formula, symmetry, method, lowest optical phonon at the zone centre (negative if imaginary) [cm⁻¹]
LuGa3, I4/mmm, PET-OMat-S (machine-learned potential), 58.02
copper antimony ditelluride, Cmmm, PET-MAD-S 1.6 (machine-learned potential), -42.25